* initially clean Cu(110) after adsorption of 8.4 S atoms per nm², removal of one surface atom as Cu(g), in-plane supercell area: 0.72 nm2: rev-vdW-DF2//r²SCAN+rVV10 (remark: not checked against measurements; a rebuilt layer, which a real surface needn't reach; an upper bound) removal energy at the easiest site found, with any ligands taken from the surface 3.81 eV
* Si0.5Ge0.5(100)(2×1) with one Cl per dimer atom, after Cl-to-F exchange of 4.9 Cl/nm², removal of one surface atom as SiF3(g), in-plane supercell area: 1.23 nm2: rev-vdW-DF2//r²SCAN+rVV10 (remark: not checked against measurements; a rebuilt layer, which a real surface needn't reach; an upper bound; one random arrangement of the alloy) removal energy at the easiest site found, with any ligands taken from the surface 2.55 eV